Simulation summary

1. Al4N3P in Pm, monoclinic: PET-OMAD-S (machine-learned potential) ΔHf -1.04 eV/atom
2. half-Heusler TaIrGe: RPA@r²SCAN ΔHf -0.63 eV/atom
3. Nb3Mo2 in I4/mmm: r2SCAN ΔHf -0.12 eV/atom
4. MnHfH6 in R-3m: LDA (remark: doubtful: it includes the strain energy of another functional's geometry) ΔHf -0.20 eV/atom
5. Co4ZrTaSi4 in Cmmm, orthorhombic: PET-OMat-S (machine-learned potential) ΔHf -0.65 eV/atom
6. Ge2Pb7C in R3m, rhombohedral: vdW-DF3-opt2 (remark: doubtful: it includes the strain energy of another functional's geometry) ΔHf 0.63 eV/atom
7. ScNi4Ag in F-43m: HSE06 (remark: doubtful: it includes the strain energy of another functional's geometry) ΔHf -0.23 eV/atom
8. CdAl2O4 in P-42m, tetragonal: r²SCAN+D3(BJ) (remark: doubtful: it includes the strain energy of another functional's geometry) ΔHf -2.56 eV/atom [experiment: CdAl2O4 (phase not stated): formation enthalpy = -1919 kJ/mol (298 K)]
9. Cd2YAsO6 in R3, rhombohedral: r2SCAN ΔHf -1.97 eV/atom
10. NbPS in Immm, orthorhombic: BEEF-vdW ΔHf -0.84 eV/atom
11. La2Co4Bi3As in Amm2, orthorhombic: HSE06 (remark: doubtful: the cell isn't fully relaxed) ΔHf -0.47 eV/atom
12. Te4AsP3I4 in P3m1: r²SCAN+rVV10 (remark: doubtful: it includes the strain energy of another functional's geometry) ΔHf -0.11 eV/atom
13. InGa4AlNSb5 in Cm: rev-vdW-DF2 (remark: doubtful: it includes the strain energy of another functional's geometry) ΔHf -0.04 eV/atom
14. La6Cu2SiGeSe14 in P3, trigonal: PBEsol ΔHf -1.44 eV/atom
15. Al6WO12 in R-3, rhombohedral: r2SCAN ΔHf -2.96 eV/atom
16. Ti3SSe3Te2 in P3m1, trigonal: BEEF-vdW ΔHf -1.00 eV/atom
17. BaPbGa2Al2Se8 in P422, tetragonal: HSE06 ΔHf -1.08 eV/atom
18. Hf2GaN in P6_3/mmc, hexagonal: r2SCAN ΔHf -1.22 eV/atom
19. BaCaAg4Si4 in Cmmm, orthorhombic: HSE06 ΔHf -0.23 eV/atom
20. Mg4Se7O in R3: MS2 (remark: doubtful: it includes the strain energy of another functional's geometry) ΔHf -1.04 eV/atom
21. ordered Mo0.5W1.5Nb in P4/mmm, tetragonal: HSE06 ΔHf -0.06 eV/atom
22. LaAg3Si2 in Cmmm: r2SCAN ΔHf -0.17 eV/atom
23. LaTaNbIr2 in I-4m2, tetragonal: r2SCAN ΔHf -0.66 eV/atom
24. Cu2SbPS8 in C2, monoclinic: r²SCAN+D4 ΔHf -0.17 eV/atom